Simulation summary

crystal  case  method  remark  migration barrier in the easiest direction minus the bulk's, plus the segregation energy [eV]
diffusion of the Si vacancy along the coincidence interface of tetragonal MoSi2(110) with Ta-terminated WC-type TaN(0001)  matched at 4:9 surface cells, rotated by 0.1°, TaN strained by 2.8% and 2.5%  RPBE  the same calculation in r2SCAN missed its lab check; an idealized interface  -0.73